compound & space group & case & functional & remark & result \\
\hline
La2Zn2AlIn & Cm & - & DFT-HSE06 & - & elastic Debye temperature 291.7 K \\
AlNaP$_{2}$S$_{6}$ & Fdd2 & neutral Na self-interstitial, 40-atom supercell & DFT (LDA) & doubtful & net spin moment of the cell 0.093 μB; largest spin moment on one atom 0.005 μB \\
VK$_{2}$Br$_{6}$(001) surface & C2/m & 11.8 Å slab & DFT-HSE06 & - & electron affinity 5.0 eV \\
Sn$_{2}$Si$_{4}$C$_{3}$Ge$_{3}$ & Pm & neutral vacant Si site (site 3 of 4), 24-atom supercell & DFT-PBEsol & - & density of states within about 0.4 eV of the Fermi level 0.260 states/eV per atom \\
AuCsF$_{6}$(11$\bar{2}$0) surface & R$\bar{3}$m & 4.0 Å slab & HSE12 & - & electron affinity 5.5 eV \\
PbGeTeO6 & P312 & S substituting for Te, 1 in 6 & DFT-PBEsol & - & substitution energy 1.0 eV \\
MnCo2As2 & P-3m1 & - & BEEF-vdW & - & calculated band gap 0.0 eV \\
ZnCd$_{5}$S$_{2}$Se$_{4}$(10$\bar{1}$0) surface & P31m & 18.9 Å slab & DFT-PBEsol & - & ionization energy 5.7 eV \\
WTa$_{2}$TiN$_{4}$ & P3m1 & - & DFT-PBEsol & - & density of states within about 0.4 eV of the Fermi level 0.251 states/eV per atom \\
CuYP & - & (11$\bar{2}$0) surface slab, around 8 Å in thickness, indices relative to the ordered structure's axes, outermost Cu exchanged for Ag & DFT-r2SCAN & - & density of states within about 0.2 eV of the Fermi level 0.353 states/eV per atom \\
Sn$_{2}$PdLa$_{8}$ & - & (001) surface slab, approximately 13 Å thick, indexed in the unit cell of the ordered structure & vdW-DF-cx & - & density of states within about 0.2 eV of the Fermi level 1.091 states/eV per atom \\
Ag2AlTeSe4 & P1 & Ge substituting for Al, 1 in 4 & DFT-PBEsol & - & substitution energy 1.0 eV \\
AlPtIr$_{2}$Mo$_{12}$ & Pmm2 & neutral vacant Mo site (next to 2 Ir, 10 Mo and 2 Pt), pure-element reservoirs, 32-atom supercell & DFT-PBEsol & - & formation energy 2.4 eV \\
LaCu6Si2 & P4/mmm & - & r2SCAN+SOC & - & density of states within about 0.4 eV of the Fermi level 0.352 states/eV per atom \\
Sr$_{4}$Sb$_{2}$N & - & (100) surface slab, around 10 Å in thickness, indices relative to the ordered structure's axes, outermost Sb exchanged for As & HSEsol+SOC & - & calculated band gap 0.0 eV \\
ZnBa$_{2}$Si$_{3}$ & Fmmm & Al substituting for Zn, 1-in-4 replacement & DFT-r2SCAN & - & substitution energy 0.3 eV \\